| crystal | case | method | remark | segregation energy from a substitutional site in bulk Cu (negative if bound) [eV] |
|---|---|---|---|---|
| Al solute atom in the Σ9 (114)/[1-10] symmetric tilt GB of face-centred cubic Cu | replacing copper 3.6 Å from the grain-boundary plane, one solute atom for every 1.08 nm² | r²SCAN | this method missed its lab check | -0.01 |